KLiTaNbO6 (space group R3) was studied in DFT (PBE) (remark: doubtful: the cell and its end members may not have kept one structure), where its mixing enthalpy with respect to R3 KLiNb2O6 and R3 KLiTa2O6 equals 5.553 meV/atom.